* amorphous In-Ga-Zn oxide (In:Ga:Zn = 10:1:1), H atom (neighbours Ga at 1.66 Å (which has 4 O), In at 2.10 Å (5 O); nearest O at 2.65 and 2.70 Å) at an O vacancy holding two H (charge +2; as one H on metal and a hydroxyl; the missing O was bonded to 3 In and 1 Ga; nearest metals Ga at 1.8 Å, In at 2.2 Å, In at 2.5 Å, In at 2.8 Å and In at 3.6 Å): HSE06 on r2SCAN geometries (remark: such values missed their lab check, which had only other elements; a learned potential made the glass; includes a lasting rearrangement of the glass) ²H quadrupole coupling constant C_Q 0.066 MHz, asymmetry parameter of the nuclear quadrupole interaction 0.13
* O-covered Mo(110) (0.50 ML, threefold sites, 2×1), C atom (in C9H21O3Ti; bonded to H, O and 2 C; one of 3 alike) of reacted Ti(OiPr)4 (split into C9H21O3Ti (on Mo and O) and C3H7O (on Mo)), θ = 0.55 nm⁻²: r2SCAN ΔSCF on r2SCAN+rVV10 geometries (remark: not checked against measurements; other products may be lower) core-level C 1s binding-energy shift (relative to C bonded to H, O and 2 C in gaseous Ti(OiPr)4, after adding the adsorbate-free surface's work function) -0.58 eV, initial-state part of the C 1s shift (relative to C bonded to H, O and 2 C in gaseous Ti(OiPr)4, after adding the adsorbate-free surface's work function) 1.27 eV, final-state (screening) part of the C 1s shift (relative to C bonded to H, O and 2 C in gaseous Ti(OiPr)4, after adding the adsorbate-free surface's work function) -1.85 eV
* pseudomorphic Si0.5Ge0.5 on Si(001), Ge atom (bonded to 3 Si at 2.38 to 2.40 Å and 1 Ge at 2.43 Å; 3.8 Å from the defect's centre; 0.7 Å into the Si0.5Ge0.5 from the interface) at a Ge vacancy (charge 0; 3.5 Å into the Si0.5Ge0.5 from the interface) in a stack: HSE06 (remark: one small model of the interface) net charge on Ge from ground-state IAO population analysis -0.07 e
* amorphous 1:1:4 indium-gallium-zinc oxide, H atom (neighbours Ga at 1.68 Å (which has 4 O), Zn at 1.71 Å (4 O), Zn at 2.20 Å (4 O); nearest O at 2.38 and 2.41 Å) at an O vacancy holding one H (charge 0; as H on metal; the missing O was bonded to 2 Ga and 2 Zn; nearest metals Ga at 1.8 Å, Zn at 1.8 Å, Zn at 2.5 Å, Ga at 2.6 Å and Zn at 3.3 Å): LAK on r2SCAN geometries (remark: a learned potential made the glass; it may ionize in a larger cell; this form is never the stable one in HSE06) s-like net spin within the atom's PAW radius 0.002 electrons
* amorphous 1:1:2 indium-gallium-zinc oxide, Zn atom (bonded to 4 O; 3.02 Å from the defect) at interstitial H (charge -1; as a hydroxyl; nearest metals Ga at 2.3 Å, Zn at 2.5 Å, Ga at 2.5 Å, Ga at 2.8 Å and Zn at 3.0 Å): HSE06 on r2SCAN geometries (remark: such values missed their lab check; a learned potential made the glass; metals trap two of the electrons, and in HSE06 such forms are almost never as stable as charge +1; includes a lasting rearrangement of the glass; the sign means little, as η is near 1) C_Q (e²qQ/h) of ⁶⁷Zn -24.1 MHz
* gas-phase ligand exchange Ti(CH3)2Cp2 + Si2H6 → TiH(CH3)Cp2 + CH3SiH2SiH3: ωB97M-V//ωB97X-D3(BJ) (remark: not checked against measurements) enthalpy barrier at 298 K with respect to the free reactants on the singlet potential energy surface 127.7 kJ/mol
* O vacancy with added N near the interface of nitrided SiO2 on the polar faces of 4H-SiC, 0.9 Å past interface 1 into nitrided amorphous SiO2 on the 4H-SiC(0001) Si face: HSE06 (remark: one site in one model; this method missed its lab check) trap energy E_T − E_V for the 0/-1 transition, with E_V of 4H-SiC 1.35 eV
* GaAl3P4 in P-43m, Cu on Al's site, an ordered alloy: r²SCAN (remark: this charge state isn't settled) nearest-neighbour Cu–P distance, charge state 0 2.29 angstrom, distance of the Cu atom from the lattice site, charge 0 0.07 angstrom
* MIM structure with a monoclinic HfO2(010) dielectric, TiN(001) electrodes and 7.5 × 10¹⁴ cm⁻² of excess O, Hf atom (bonded to 5 O at 2.03 to 2.27 Å and 1 N at 2.05 Å; bonded to the added N; 3.0 Å into the monoclinic HfO2(010) from the electrode's outer plane) at N on O's site (1.5 Å into the monoclinic HfO2(010) from the electrode's outer plane) in a stack: LAK ΔSCF on r2SCAN geometries (remark: atoms' shifts narrowly missed their lab check; one small model of the interface; includes a wider rearrangement of the stack; the shift's zero is unsure by a few tenths of an eV; the frozen core made Hf's shifts 21% too large in test molecules) ΔE_B(Hf 4f) with respect to the mean E_B 3 to 5.5 Å from the metal in monoclinic HfO2(010) without the defect -0.42 eV
* (0001) face of 4H-SiC fully covered with OH, one on each surface Si atom, ordered monolayer of the aminosilane C15H33NSi (O-H* + R-SiMe2(NMe2) → O-SiMe2R* + HNMe2, R = undec-10-enyl), areal density 3.05 nm⁻², 1-molecule supercell: BEEF-vdW on rev-vdW-DF2 geometries (remark: this kind of calculation missed its lab check; on the hexagonally stacked one of this polytype's two terraces; such changes were mostly too negative; the uncoated slab has two close forms, which differ in work function; the reference surface relaxed to a lower form) work function shift relative to the uncoated surface, from the vacuum potential step in the absence of band bending 0.02 eV
* ordered Hf0.5Zr0.5O2 in Pc, No. 7, pair made of a substitutional W impurity at the Hf site and H at an interstitial site, net magnetization 1 μB (q = +2), 2 μB (q = +1), metastable geometry for q = +1: HSE06 (remark: the pair isn't bound at some charges; such barriers missed their lab check, and real ones can be far lower) electron capture barrier E_b (classical, CCD, initial charge state q = +2) 0.56 eV, Marcus barrier for electron capture in charge state +2 0.51 eV
* formation of CH2CH2OH* and H* from CH3CH2OH* on the Rh(111) slab with Cp preadsorbed at a surface density of 1.9 nm⁻², supercell area of 1.57 nm²: harmonic transition-state theory on r2SCAN+rVV10//rev-vdW-DF2 (remark: the same calculation in rev-vdW-DF2 missed its lab check on clean surfaces' barriers; any barrier to entering the layer is left out; the slab's lower magnetic state isn't used) common logarithm of the reaction probability per surface collision from the gas phase at 300 °C, layer blocking not included -2.4
* zinc-blende gallium monophosphide, substitutional Os impurity at the Ga site, N↑ − N↓ equivalent to 2 μB at q = -1 and 3 μB at q = -2: DD-r2SCAN (remark: the spin is unsure; such barriers missed their lab check, and real ones can be far lower) electron capture barrier E_b (classical, CCD, initial charge state q = -1) 0.10 eV, Marcus barrier for electron capture in charge state -1 0.08 eV
* bare Co(0001) slab, surface Co atom (bonded to 9 Co, and to C of the adsorbate; 0.2 Å above the adsorbate-free surface's top heavy atom) beside intact adsorbed MgCp2, θ = 1.19 nm⁻²: RPBE ΔSCF on r2SCAN+rVV10 geometries (remark: its lab check passed, but had no case like this; partly dissociated, with a bond stretched by over 18%; its calibration, in a metal, may not carry over; at best metastable, as a reacted form is lower; about the mean of a spin-split line) Co 2p3/2 core-level binding energy relative to E_F (calibrated against one experimental peak) 778.10 eV
* scission of surface-bound Hf(NH2)Br2 into surface-bound HfBr2 and NH2 on the Hf/N termination of HfN(100): optB88-vdW//rev-vdW-DF2 (remark: this method puts whole depositions too far uphill) surface reaction energy ΔE, each adsorbate in its own cell 0.48 eV
* Ge(100)-(2×1), with one OH and one H on each dimer, and every OH on the same side of the row, Cl atom (bonded to Mo; one of 2 alike) of intact adsorbed MoO2Cl2, coverage 0.78 per nm²: r2SCAN ΔSCF on r2SCAN+rVV10 geometries (remark: not checked against measurements) Cl 2p3/2 BE shift, initial-state part (reference: Cl bonded to Mo in gas-phase MoO2Cl2) -1.26 eV
* cubic Au (gold) in Fm-3m, No. 225, vacancy-trapped carbon, nearest neighbors of C: 5 Au: r2SCAN+rVV10 on rescaled r2SCAN geometries (remark: not checked against measurements) binding energy E_b between the vacancy and the C interstitial (zero-point vibrations omitted, positive if binding is favourable) 0.19 eV, E_b(C–vacancy) for interstitial C (positive = bound, incl. r²SCAN ZPE) 0.21 eV
* bare copper (111) substrate, band of the C-O stretch of CO bonded to three Cu (one mode per cell) at the reacting site after the step Mo(CO)6 → Mo(CO)5* + CO*, 0.9 nm² surface cell: r2SCAN+rVV10 (remark: not checked against measurements; the product may have lower forms) absolute IR intensity A per cell (E-field perpendicular to the surface) 30 km/mol
* [Bi(HSO4)(H2O)7]2+ cation in aqueous media, dodecahedral, singlet, ligand bound by 1 sulfuryl O, protonated at sulfuryl O; ligand, in any protonation state: sulfate: ωB97M-V/SMD//B3LYP-D4 with no outer waters WBO(Bi–O, ligand sulfuryl) 0.25, Bi–O_w Wiberg bond index (min) 0.17, max. WBI(Bi–OH2) 0.27
* nitrided SiO2 layer on (001)-oriented Si, O atom (bonded to 1 P at 1.63 Å and 1 Si at 1.64 Å with an angle of 135°; bonded to the added P; 5.6 Å into the amorphous SiO2 from the other interface) at a Si dangling bond (backed by three O) with P in place of the Si (charge 0; 5.9 Å into the amorphous SiO2 from the interface) in a stack: PBEsol ΔSCF on HSE06 geometries (remark: atoms' shifts narrowly missed their lab check; one small model of the interface) O 1s core-electron binding energy shift (ΔCEBE), zeroed at the interior average of the amorphous SiO2 film without the defect 0.07 eV, initial-state contribution to the O 1s core-level shift relative to the mean line position inside defect-free amorphous SiO2 0.41 eV, O 1s final-state shift, referenced to the mean peak position in the interior of the pristine amorphous SiO2 -0.34 eV
* cubic GaSb (gallium(III) antimonide) in F-43m, No. 216, primary Sb recoil, primary knock-on atom with 4 bonds to Ga, given 14.3 eV of kinetic energy along [-0.2 -1 -0.57], 29° from head-on with a bonded neighbor, aimed 1.3 Å wide of the Ga atom 2.3 Å ahead, one 144-atom simulation at 0 K: RPBE on r2SCAN geometries (remark: not checked against measurements) maximum potential energy along the trajectory relative to the perfect crystal 9.96 eV
* amorphous gallium-zinc oxide (1:2 Ga:Zn), Zn atom (bonded to 4 O; 3.86 Å from the defect) at an O vacancy holding one H (charge +1; as H on metal; the missing O was bonded to 4 Zn; nearest metals Zn at 1.7 Å, Zn at 2.0 Å, Zn at 2.2 Å, Zn at 2.7 Å and Zn at 3.2 Å): HSE06 on r2SCAN geometries (remark: such values missed their lab check; a learned potential made the glass) C_Q (e²qQ/h) of ⁶⁷Zn 32.7 MHz
* m-hafnium(IV) oxide, pair made of a substitutional Al impurity at the Hf site and a substitutional Al impurity at the Hf site, N↑ − N↓ equivalent to 1 μB at q = +1 and 0 μB at q = 0: HISS (remark: the same atoms are lower as another defect; such values missed their lab check) lattice relaxation energy in charge state +1, starting from the relaxed structure of charge state 0 1.54 eV, electron–phonon coupling strength (Huang–Rhys factor) in charge state +1, from the geometry of charge state 0 46, effective phonon energy ħΩ in charge state +1, along the +1/0 configuration coordinate 30 meV, lattice relaxation energy in charge state 0, starting from the relaxed structure of charge state +1 1.64 eV, electron–phonon coupling strength (Huang–Rhys factor) in charge state 0, from the geometry of charge state +1 50, effective phonon energy ħΩ in charge state 0, along the +1/0 configuration coordinate 29 meV
* monoclinic gallium sesquioxide, pair made of a substitutional N impurity at the O site and the Ga vacancy, Ga site: 4-fold O coordination, mean distance 1.84 Å, O site: 3-fold Ga coordination, mean distance 1.91 Å, net moment 1 μB (q = +3) and 0 μB (q = +2), metastable geometry for q = +2: HISS (remark: one charge is never the lowest (negative U); the same atoms are lower as another defect; it has rearranged away from the named sites) configuration-coordinate difference ΔQ between the q = +3 and q = +2 equilibrium geometries 2.77 amu^½ Å, maximum atomic displacement between charge states +3 and +2 0.18 angstrom
* amorphous ZnSnO3 network, reaction Zn-O + H2 → Zn-H + H-O of one molecule with one Zn-O bond, for one 2.07 Å Zn–O bond chosen for a low-energy transition state, attacked Zn bonded to 4 O, leaving O bonded to 3 Zn and 1 Sn at 97°, 111° and 125° to that bond: rev-vdW-DF2 on r2SCAN+rVV10 geometries (remark: barely checked against measurements; a learned potential made the glass; probably about 0.2 eV too low, to judge by coupled cluster on molecules; the search is unsure in glasses with a metal; reducing the cations instead may be far more favourable; includes a lasting rearrangement of the glass) saddle-point energy (isolated molecule + pristine glass taken as zero) 0.89 eV
* third intermediate in the aqueous oxidation of the Ge-Si bond of GeH(OH)2-SiH3 (a cluster model of SiGe) by H2O2 with HCl, 3 further explicit waters, etchant at 1 mol/L, its parts already together, multistep oxidation; at this point: with the bond broken and nothing in its place: B3LYP-D4/C-PCM Ge–Si(leaving group) distance 5.225 angstrom
* Mg3CdTe4 in P-43m, Zr on Cd's site, an ordered alloy: HSE06 (remark: spin-orbit coupling matters here, and is left out; less sure for a partly filled d or f shell; the host's gap may be too narrow) (2+/1+) double donor level above the valence band 0.99 eV, (2+/1+) double donor level below the conduction band 1.76 eV, (1+/0) donor level above the valence band 1.93 eV, (1+/0) donor level below the conduction band 0.82 eV
* InAs (F-43m) with N on 1.56% of the As sites (2.8×10²⁰ cm⁻³), periodic array of neutral dopants, at the undoped r2SCAN+rVV10 lattice, no spin-orbit coupling: TASK on r2SCAN geometries (remark: not checked against measurements) ΔE_VBM (doped minus undoped, host cores aligned) -0.014 eV, Bloch character retained by the valence band edge 97 %, N contribution to the valence band maximum 0.6 %, change in CBM energy due to doping, with the host atom cores as reference -0.220 eV, band-unfolding weight of the CBM state 84 %, N contribution to the conduction band minimum 2.7 %
* saturated AlN(10-10) with one Al–NH2 bond per topmost Al and one N–H bond per topmost N, band of the symmetric N-H stretch of hydrogen-bonded NH2 bonded to Al and Hf (one mode per cell) at the reacting site after the step N-H* + N-Hf(NH2)3* → (N)2Hf(NH2)2* + NH3 (earlier: HfCl4 binds at N-H and loses Cl as HCl, then NH3 replaces the grafted group's Cl with NH2, releasing HCl (three times)), 0.9 nm² surface cell: PBEsol (remark: the product may have lower forms) harmonic frequency 3158 1/cm
* the second intermediate in the aqueous cleavage of the Si-C bond of SiF3-CH2F (a cluster model of a low-k film, as made or after a plasma) by HF2⁻, 3 further explicit waters, etchant at 1 mol/L, associative path; at this point: adduct: B3LYP-D4/C-PCM Si–C(leaving group) distance 1.934 angstrom
* diamond cubic Si in Fd-3m, Ge on Si's site next to interstitial N, net spin 0 μB at charge +1 and 1 μB at charge 0: HSE06 (remark: from an extrapolated curve; such barriers missed their lab check, and real ones can be far lower) classical h⁺ capture barrier (CCD curve crossing, q_initial = 0) 0.67 eV
* cubic TaN (tantalum(III) nitride) in Fm-3m, No. 225, freestanding 0.65-nm-diameter nanowire oriented along the [111] direction, 24 atoms/cell, cell formula Ta12N12, 300 K, I ∥ wire axis: PBEsol on rescaled r2SCAN geometries (remark: not checked against measurements; partly reconstructed from the ideal cut; functionals differ widely on its moments) ballistic Landauer conductance at μ − E_F = -0.2 eV 0.802 G₀, ballistic Landauer conductance at μ − E_F = -0.1 eV 0.535 G₀, ballistic Landauer conductance at μ − E_F = +0.1 eV 0.520 G₀, ballistic Landauer conductance at μ − E_F = +0.2 eV 1.04 G₀